DFT results

With r²SCAN+rVV10, we obtain for the etch step (*O)3Si(OH) + SF4(g) → (*O)3SiF + SF3(OH)(g) (SF4 replacing OH) on amorphous SiO₂ slab with an areal density of 4.1 OH per nm² (reactant-state bonds at one Si centre: r(Si–O) = 1.59/1.61/1.64/1.65 Å, cell area = 1.45 nm²) (remark: one patch of a glass that a learned potential made; one site of one small amorphous model; the surface is metastable, as it has a lower form) a ZPE(TS) − ZPE(adsorbed state) of 0.00 eV, a zero-point correction to the apparent activation barrier, measured from the separated reactants of 0.02 eV, a zero-point vibrational energy correction to the adsorption energy before reaction of 0.02 eV and a ΔZPE of reaction (separated reactants → separated products) of 0.01 eV.
With r²SCAN+rVV10, we obtain for the reaction SiH3Cl(g) → SiH3* + Cl* (dissociative adsorption) at neighbouring atoms of two dimers in one row (bare Si and bare Si) on otherwise H-covered Si(001)-2×1 (2.36 nm² cell) a change in activation energy on including ZPE, with the adsorbed state as the initial state of -0.02 eV, a ΔZPE of the transition state relative to the separated reactants of 0.00 eV, a ΔE_ZPE of adsorption, prior to reaction of 0.02 eV and a ZPE correction to the reaction energy, separated reactants → product of 0.02 eV.